CaNiCoF6 (space group P42nm) | r²SCAN+U | electron density-of-states effective mass: 40 m0 | CB effective density of states at 300 K: 6.3e+21 per cm³ | ΔE to next CB (same spin): 0.00 eV | energy of the opposite-spin conduction band minimum above the CBM: 0.22 eV | density of states effective mass of holes: 26 m0 | hole effective density of states (Nv) at 300 K: 3.4e+21 per cm³
Pb3CdSe4 (space group R-3m) | r²SCAN+rVV10 | electron density-of-states effective mass: 0.73 m0 | CB effective density of states at 300 K: 1.6e+19 per cm³ | ΔE to next CB: 0.97 eV | hole effective mass: 0.28 m0 | density of states effective mass of holes: 0.27 m0 | hole effective density of states (Nv) at 300 K: 3.5e+18 per cm³
SrPd3Hf4O12 (space group Im-3) | r²SCAN | electron density-of-states effective mass: 3.1 m0 | CB effective density of states at 300 K: 1.4e+20 per cm³ | ΔE to next CB: 0.00 eV | hole effective mass: 7.3 m0 | density of states effective mass of holes: 12 m0 | hole effective density of states (Nv) at 300 K: 1.1e+21 per cm³
Tl3Fe2Br8 (space group P1) | r²SCAN+U+rVV10 | electron density-of-states effective mass: 22 m0 | CB effective density of states at 300 K: 2.6e+21 per cm³ | ΔE to next CB (same spin): 0.01 eV | hole effective mass: 8.4 m0 | density of states effective mass of holes: 7.0 m0 | hole effective density of states (Nv) at 300 K: 4.6e+20 per cm³
C2H4N6O4 (space group P-1) | r²SCAN+rVV10 | electron density-of-states effective mass: 12 m0 | CB effective density of states at 300 K: 1e+21 per cm³ | ΔE to next CB: 0.00 eV | hole effective mass: 47 m0 | density of states effective mass of holes: 15 m0 | hole effective density of states (Nv) at 300 K: 1.4e+21 per cm³
C14S4F8 (space group P21/c) | r²SCAN+rVV10 | electron density-of-states effective mass: 5.0 m0 | CB effective density of states at 300 K: 2.8e+20 per cm³ | ΔE to next CB: 0.00 eV | hole effective mass: 14 m0 | density of states effective mass of holes: 12 m0 | hole effective density of states (Nv) at 300 K: 1.1e+21 per cm³
CeTiF7 (space group P21) | r²SCAN+U | electron density-of-states effective mass: 10 m0 | CB effective density of states at 300 K: 8.5e+20 per cm³ | ΔE to next CB (same spin): 0.00 eV | energy of the opposite-spin conduction band minimum above the CBM: 0.03 eV | density of states effective mass of holes: 29 m0 | hole effective density of states (Nv) at 300 K: 4e+21 per cm³
BaCeAg2Br8 (space group P-1) | r²SCAN+rVV10 | electron density-of-states effective mass: 32 m0 | CB effective density of states at 300 K: 4.5e+21 per cm³ | ΔE to next CB: 0.09 eV | hole effective mass: 2.9 m0 | density of states effective mass of holes: 4.9 m0 | hole effective density of states (Nv) at 300 K: 2.7e+20 per cm³
K2CuBr2Cl2 (space group Fmmm) | r²SCAN+rVV10 | electron density-of-states effective mass: 7.2 m0 | CB effective density of states at 300 K: 4.8e+20 per cm³ | ΔE to next CB (same spin): 2.77 eV | hole effective mass: 2.2 m0 | density of states effective mass of holes: 6.1 m0 | hole effective density of states (Nv) at 300 K: 3.8e+20 per cm³
K3Bi3USe8 (space group R-3m) | r²SCAN+rVV10 | electron density-of-states effective mass: 5.5 m0 | CB effective density of states at 300 K: 3.2e+20 per cm³ | ΔE to next CB (same spin): 0.01 eV | hole effective mass: 16 m0 | density of states effective mass of holes: 9.9 m0 | hole effective density of states (Nv) at 300 K: 7.8e+20 per cm³
BaGeSe3 (space group Cmce) | r²SCAN+rVV10 | electron density-of-states effective mass: 0.34 m0 | CB effective density of states at 300 K: 5e+18 per cm³ | ΔE to next CB: 0.36 eV | hole effective mass: 0.61 m0 | density of states effective mass of holes: 1.6 m0 | hole effective density of states (Nv) at 300 K: 4.9e+19 per cm³
Sr3FeN3 (space group Cmcm) | r²SCAN | electron density-of-states effective mass: 4.7 m0 | CB effective density of states at 300 K: 2.6e+20 per cm³ | ΔE to next CB (same spin): 0.10 eV | hole effective mass: 1.7 m0 | density of states effective mass of holes: 2.4 m0 | hole effective density of states (Nv) at 300 K: 9.4e+19 per cm³
KBaMnO4 (space group Pnma) | r²SCAN+U | electron density-of-states effective mass: 6.2 m0 | CB effective density of states at 300 K: 3.8e+20 per cm³ | ΔE to next CB (same spin): 0.00 eV | energy of the opposite-spin conduction band minimum above the CBM: 0.78 eV | hole effective mass: 4.1 m0 | density of states effective mass of holes: 2.6 m0
TlSrBr2Cl (space group Cmcm) | r²SCAN+rVV10 | electron density-of-states effective mass: 0.58 m0 | CB effective density of states at 300 K: 1.1e+19 per cm³ | ΔE to next CB: 0.88 eV | hole effective mass: 1.6 m0 | density of states effective mass of holes: 1.4 m0 | hole effective density of states (Nv) at 300 K: 4.2e+19 per cm³
Rb5KH6 (space group C2/m) | r²SCAN+rVV10 | electron density-of-states effective mass: 1.1 m0 | CB effective density of states at 300 K: 2.8e+19 per cm³ | ΔE to next CB: 0.71 eV | hole effective mass: 1.1 m0 | density of states effective mass of holes: 3.5 m0 | hole effective density of states (Nv) at 300 K: 1.7e+20 per cm³
La(SeO3)F (space group P21/m) | r²SCAN | electron density-of-states effective mass: 3.4 m0 | CB effective density of states at 300 K: 1.6e+20 per cm³ | ΔE to next CB: 0.03 eV | hole effective mass: 2.3 m0 | density of states effective mass of holes: 3.3 m0 | hole effective density of states (Nv) at 300 K: 1.5e+20 per cm³
SrFeN3 (space group Cmcm) | r²SCAN | electron density-of-states effective mass: 1.8 m0 | CB effective density of states at 300 K: 5.9e+19 per cm³ | ΔE to next CB (same spin): 0.53 eV | hole effective mass: 2.0 m0 | density of states effective mass of holes: 3.4 m0 | hole effective density of states (Nv) at 300 K: 1.5e+20 per cm³
LuRhF6 (space group Fm-3m) | r²SCAN | electron density-of-states effective mass: 12 m0 | CB effective density of states at 300 K: 1e+21 per cm³ | ΔE to next CB: 0.00 eV | hole effective mass: 8.7 m0 | density of states effective mass of holes: 29 m0 | hole effective density of states (Nv) at 300 K: 4e+21 per cm³
Na2ThUN4 (space group P2/m) | r²SCAN | electron density-of-states effective mass: 6.2 m0 | CB effective density of states at 300 K: 3.9e+20 per cm³ | ΔE to next CB: 0.26 eV | hole effective mass: 1.2 m0 | density of states effective mass of holes: 1.8 m0 | hole effective density of states (Nv) at 300 K: 6e+19 per cm³
NiAs-type MgTe | r²SCAN+rVV10 | electron density-of-states effective mass: 0.48 m0 | CB effective density of states at 300 K: 8.2e+18 per cm³ | ΔE to next CB: 4.47 eV | hole effective mass: 0.54 m0 | density of states effective mass of holes: 0.95 m0 | hole effective density of states (Nv) at 300 K: 2.3e+19 per cm³
Zn4MnO5 (space group P3m1) | r²SCAN+U | electron density-of-states effective mass: 0.23 m0 | CB effective density of states at 300 K: 2.8e+18 per cm³ | ΔE to next CB (same spin): 0.34 eV | hole effective mass: 11 m0 | density of states effective mass of holes: 5.1 m0 | hole effective density of states (Nv) at 300 K: 2.9e+20 per cm³
Cs4K2BiAs (space group P-6m2) | r²SCAN+rVV10 | electron density-of-states effective mass: 0.18 m0 | CB effective density of states at 300 K: 1.9e+18 per cm³ | ΔE to next CB: 1.60 eV | hole effective mass: 2.2 m0 | density of states effective mass of holes: 4.3 m0 | hole effective density of states (Nv) at 300 K: 2.3e+20 per cm³
KScO2 (space group R-3m) | r²SCAN | electron density-of-states effective mass: 1.9 m0 | CB effective density of states at 300 K: 6.4e+19 per cm³ | ΔE to next CB: 2.05 eV | hole effective mass: 1.6 m0 | density of states effective mass of holes: 3.5 m0 | hole effective density of states (Nv) at 300 K: 1.6e+20 per cm³
C12H20Ge2O2 (space group P21/c) | r²SCAN+rVV10 | electron density-of-states effective mass: 9.1 m0 | CB effective density of states at 300 K: 6.9e+20 per cm³ | ΔE to next CB: 0.00 eV | hole effective mass: 2.6 m0 | density of states effective mass of holes: 7.4 m0 | hole effective density of states (Nv) at 300 K: 5e+20 per cm³